Calculated properties

the gas-phase reaction HfBr4 + HF → HfFBr3 + HBr / transition-state theory on r²SCAN-D4//PBE0-D3(BJ) (remark: not checked against measurements; the barrier from the reactants' complex may be much higher) / log10 of the pseudo-first-order rate coefficient (s⁻¹) at 200 °C under 100 Pa of the co-reactant 4.2 / log10 of the pseudo-first-order rate coefficient (s⁻¹) at 300 °C under 100 Pa of the co-reactant 4.1 / log10 of the pseudo-first-order rate coefficient (s⁻¹) at 400 °C under 100 Pa of the co-reactant 4.1
gas-phase reaction Ru(acac)2(cod) + H2 → RuH(acac)(cod) + Hacac, acac: acetylacetonato, cod: 1,5-cyclooctadiene / transition-state theory on PBE0-D3(BJ)//ωB97M-V (remark: not checked against measurements; oxidative addition wasn't searched) / log10 of the pseudo-first-order rate coefficient (s⁻¹) at 200 °C under 100 Pa of the co-reactant -4.3 / log10 of the pseudo-first-order rate coefficient (s⁻¹) at 300 °C under 100 Pa of the co-reactant -2.8 / log10 of the pseudo-first-order rate coefficient (s⁻¹) at 400 °C under 100 Pa of the co-reactant -1.8
gas-phase reaction TaBr5 + H2O → TaBr4(OH) + HBr / transition-state theory on ωB97M-V//PBE0-D3(BJ) (remark: not checked against measurements; the barrier from the reactants' complex may be much higher) / log10 of the pseudo-first-order rate coefficient (s⁻¹) at 200 °C under 100 Pa of the co-reactant 1.4 / log10 of the pseudo-first-order rate coefficient (s⁻¹) at 300 °C under 100 Pa of the co-reactant 1.7 / log10 of the pseudo-first-order rate coefficient (s⁻¹) at 400 °C under 100 Pa of the co-reactant 1.8
gas-phase reaction GaMe2Cl + HF → GaMe2F + HCl / transition-state theory on ωB97M(2)//PBE0-D3(BJ) (remark: not checked against measurements; the saddle lies below the separated products; the reactants first form a complex; the barrier from the reactants' complex may be much higher) / log10 of the pseudo-first-order rate coefficient (s⁻¹) at 200 °C under 100 Pa of the co-reactant 2.9 / log10 of the pseudo-first-order rate coefficient (s⁻¹) at 300 °C under 100 Pa of the co-reactant 2.9 / log10 of the pseudo-first-order rate coefficient (s⁻¹) at 400 °C under 100 Pa of the co-reactant 2.9
gas-phase reaction Ru(acac)2(CO)2 + NH3 → Ru(NH2)(acac)(CO)2 + Hacac, acac: acetylacetonato / transition-state theory on ωB97M(2)//PBE0-D3(BJ) (remark: not checked against measurements; the saddle lies below the separated products; a lower saddle may have been missed; the barrier from the reactants' complex may be much higher) / log10 of the pseudo-first-order rate coefficient (s⁻¹) at 200 °C under 100 Pa of the co-reactant -8.3 / log10 of the pseudo-first-order rate coefficient (s⁻¹) at 300 °C under 100 Pa of the co-reactant -6.4 / log10 of the pseudo-first-order rate coefficient (s⁻¹) at 400 °C under 100 Pa of the co-reactant -5.0
gas-phase reaction BCl3 + H2S → BCl2(SH) + HCl / transition-state theory on ωB97M-V//PBE0-D3(BJ) (remark: not checked against measurements; the barrier from the reactants' complex may be much higher) / log10 of the pseudo-first-order rate coefficient (s⁻¹) at 200 °C under 100 Pa of the co-reactant -7.2 / log10 of the pseudo-first-order rate coefficient (s⁻¹) at 300 °C under 100 Pa of the co-reactant -5.4 / log10 of the pseudo-first-order rate coefficient (s⁻¹) at 400 °C under 100 Pa of the co-reactant -4.1
gas-phase reaction Rh(acac)(cod) + H2 → RhH(cod) + Hacac, acac: acetylacetonato, cod: 1,5-cyclooctadiene / transition-state theory on ωB97M(2)//PBE0-D3(BJ) (remark: not checked against measurements; the saddle lies below the separated products; oxidative addition wasn't searched) / log10 of the pseudo-first-order rate coefficient (s⁻¹) at 200 °C under 100 Pa of the co-reactant -9.9 / log10 of the pseudo-first-order rate coefficient (s⁻¹) at 300 °C under 100 Pa of the co-reactant -6.5 / log10 of the pseudo-first-order rate coefficient (s⁻¹) at 400 °C under 100 Pa of the co-reactant -4.9
the gas-phase reaction NiI2 + NH3 → NiI(NH2) + HI / transition-state theory on r²SCAN-D4//PBE0-D3(BJ) (remark: not checked against measurements; the saddle lies below the separated products; the barrier from the reactants' complex may be much higher) / log10 of the pseudo-first-order rate coefficient (s⁻¹) at 200 °C under 100 Pa of the co-reactant -5.1 / log10 of the pseudo-first-order rate coefficient (s⁻¹) at 300 °C under 100 Pa of the co-reactant -3.4 / log10 of the pseudo-first-order rate coefficient (s⁻¹) at 400 °C under 100 Pa of the co-reactant -2.1